perovskite SrZrO3 with 2 Sr replaced by Ca in a supercell of 8 formula units, one quasi-random cell, stress-free, space group P21/m, pseudocubic axes a ≤ b ≤ c | PBEsol on r2SCAN+rVV10 geometries (remark: not checked against measurements) | mean Born effective charge of Ca along a: 2.41 e | mean Born effective charge of Ca along b: 2.33 e | mean Born effective charge of Ca along c: 2.66 e | mean Born effective charge of Sr along a: 2.43 e | mean Born effective charge of Sr along b: 2.52 e | mean Born effective charge of Sr along c: 2.48 e
CaTiO3 (perovskite, 8 f.u. cell, 1 La in place of Ca, 1 Ga in place of Ti), one quasi-random cell, stress-free, space group P1, pseudocubic axes a ≤ b ≤ c | PBEsol on r2SCAN+rVV10 geometries (remark: not checked against measurements) | mean Born effective charge of Ca along a: 2.46 e | mean Born effective charge of Ca along b: 2.53 e | mean Born effective charge of Ca along c: 2.45 e | mean Born effective charge of La along a: 4.05 e | mean Born effective charge of La along b: 3.92 e | mean Born effective charge of La along c: 4.38 e
CaTiO3 with the perovskite structure, (001) film at -1% biaxial strain, space group Pm, pseudocubic axes a ≤ b | PBEsol on r2SCAN+rVV10 geometries (remark: not checked against measurements) | mean Born effective charge of Ca along a: 2.41 e | mean Born effective charge of Ca along b: 2.44 e | mean Born effective charge of Ca along c: 2.47 e | mean Born effective charge of Ti along a: 7.01 e | mean Born effective charge of Ti along b: 6.98 e | mean Born effective charge of Ti along c: 6.70 e
Ca-alloyed RP Sr2TiO4 (2 Sr → Ca per 4 f.u.), lowest arrangement found, stress-free, space group Cm, the ideal Ruddlesden-Popper cell's axes a ≤ b | PBEsol on r2SCAN+rVV10 geometries (remark: not checked against measurements; its symmetry isn't settled) | mean Born effective charge of Ca along a: 2.32 e | mean Born effective charge of Ca along b: 2.35 e | mean Born effective charge of Ca along c: 2.69 e | mean Born effective charge of Sr along a: 2.37 e | mean Born effective charge of Sr along b: 2.37 e | mean Born effective charge of Sr along c: 2.71 e
perovskite CaTiO3 with 4 La for Ca and 4 Ga for Ti in 8 formula units, one quasi-random cell, stress-free, space group P1, pseudocubic axes a ≤ b ≤ c | PBEsol on r2SCAN+rVV10 geometries (remark: not checked against measurements) | mean Born effective charge of Ca along a: 2.49 e | mean Born effective charge of Ca along b: 2.57 e | mean Born effective charge of Ca along c: 2.73 e | mean Born effective charge of La along a: 4.23 e | mean Born effective charge of La along b: 4.11 e | mean Born effective charge of La along c: 4.19 e
CaZrO3 with the perovskite structure, (110) film at 0% biaxial strain, space group P-1, pseudocubic axes a ≤ b | PBEsol on r2SCAN+rVV10 geometries (remark: not checked against measurements) | mean Born effective charge of Ca along a: 2.35 e | mean Born effective charge of Ca along b: 2.45 e | mean Born effective charge of Ca along c: 2.45 e | mean Born effective charge of Zr along a: 5.74 e | mean Born effective charge of Zr along b: 5.85 e | mean Born effective charge of Zr along c: 5.85 e
perovskite CaTiO3 with 6 Ti replaced by Zr in a supercell of 8 formula units, one quasi-random cell, stress-free, space group P21, pseudocubic axes a ≤ b ≤ c | PBEsol on r2SCAN+rVV10 geometries (remark: not checked against measurements) | mean Born effective charge of Ca along a: 2.46 e | mean Born effective charge of Ca along b: 2.42 e | mean Born effective charge of Ca along c: 2.38 e | mean Born effective charge of Zr along a: 6.00 e | mean Born effective charge of Zr along b: 6.02 e | mean Born effective charge of Zr along c: 5.76 e
perovskite CaTiO3 with 6 Ti replaced by Sn in a supercell of 8 formula units, one quasi-random cell, stress-free, space group P21, pseudocubic axes a ≤ b ≤ c | PBEsol on r2SCAN+rVV10 geometries (remark: not checked against measurements) | mean Born effective charge of Ca along a: 2.38 e | mean Born effective charge of Ca along b: 2.49 e | mean Born effective charge of Ca along c: 2.44 e | mean Born effective charge of Sn along a: 4.18 e | mean Born effective charge of Sn along b: 4.47 e | mean Born effective charge of Sn along c: 4.47 e
perovskite CaHfO3, (110) film at +2% biaxial strain, space group Pnma, pseudocubic axes a ≤ b | PBEsol on r2SCAN+rVV10 geometries (remark: not checked against measurements) | mean Born effective charge of Ca along a: 2.45 e | mean Born effective charge of Ca along b: 2.45 e | mean Born effective charge of Ca along c: 2.37 e | mean Born effective charge of Hf along a: 5.65 e | mean Born effective charge of Hf along b: 5.65 e | mean Born effective charge of Hf along c: 5.53 e
perovskite-type CaTiO3 with 1 Ca atom and 1 O atom removed from a cell of 8 formula units, lowest arrangement found, stress-free, space group P1, pseudocubic axes a ≤ b ≤ c | PBEsol on r2SCAN+rVV10 geometries (remark: not checked against measurements; functionals give different space groups) | mean Born effective charge of Ca along a: 2.41 e | mean Born effective charge of Ca along b: 2.45 e | mean Born effective charge of Ca along c: 2.47 e | mean Born effective charge of Ti along a: 6.47 e | mean Born effective charge of Ti along b: 6.35 e | mean Born effective charge of Ti along c: 6.02 e
Ca3Hf2O7 member of the Ruddlesden-Popper homologous series, stress-free, space group Cmc21, the ideal Ruddlesden-Popper cell's axes a ≤ b | PBEsol on r2SCAN+rVV10 geometries (remark: not checked against measurements) | mean Born effective charge of Ca along a: 2.37 e | mean Born effective charge of Ca along b: 2.37 e | mean Born effective charge of Ca along c: 2.47 e | mean Born effective charge of Hf along a: 5.55 e | mean Born effective charge of Hf along b: 5.55 e | mean Born effective charge of Hf along c: 5.11 e
Ca3Zr2O7 member of the Ruddlesden-Popper homologous series, (001) film at 0% biaxial strain, space group Cmc21, the ideal Ruddlesden-Popper cell's axes a ≤ b | PBEsol on r2SCAN+rVV10 geometries (remark: not checked against measurements) | mean Born effective charge of Ca along a: 2.37 e | mean Born effective charge of Ca along b: 2.37 e | mean Born effective charge of Ca along c: 2.49 e | mean Born effective charge of Zr along a: 5.76 e | mean Born effective charge of Zr along b: 5.76 e | mean Born effective charge of Zr along c: 5.20 e
CaTiO3 (perovskite, 8 f.u. cell, 1 Nb in place of Ti, 1 N in place of O), lowest arrangement found, stress-free, space group P1, pseudocubic axes a ≤ b ≤ c | PBEsol on r2SCAN+rVV10 geometries (remark: not checked against measurements) | mean Born effective charge of Ca along a: 2.42 e | mean Born effective charge of Ca along b: 2.46 e | mean Born effective charge of Ca along c: 2.45 e | mean Born effective charge of Ti along a: 6.84 e | mean Born effective charge of Ti along b: 6.77 e | mean Born effective charge of Ti along c: 6.80 e
Ruddlesden-Popper Ca2ZrO4, (001) film at -2% biaxial strain, space group Pbca, the ideal Ruddlesden-Popper cell's axes a ≤ b | PBEsol on r2SCAN+rVV10 geometries (remark: not checked against measurements) | mean Born effective charge of Ca along a: 2.31 e | mean Born effective charge of Ca along b: 2.31 e | mean Born effective charge of Ca along c: 2.54 e | mean Born effective charge of Zr along a: 5.77 e | mean Born effective charge of Zr along b: 5.77 e | mean Born effective charge of Zr along c: 4.84 e